baddeleyite-type HfO2(−111) covered by Hf(0001) by r2SCAN+rVV10 with HSE06 band edges => electron Schottky barrier 1.45 eV [observed: Hf on HfO2: Schottky barrier for electrons 2.15 eV (passive film grown on the metal, in electrolyte, internal photoemission)]